Simulation summary

Calculations on the reaction AsH3(g) → AsH2* + H* (dissociative adsorption) at the two atoms of one dimer (bare As and bare As) on clean GaAs(001)-c(4×4)β (the dimer is the middle one of its block, 1.28 nm² cell) with r2SCAN+rVV10 yield a As-As distance at the transition state (a bond that the reaction forms) of 2.96 Å, a H-As distance at the transition state (a bond that the reaction forms) of 1.55 Å, a As-H distance at the transition state (a bond that the reaction breaks) of 2.37 Å and a lower bound on the transition state's imaginary frequency of 523 cm-1.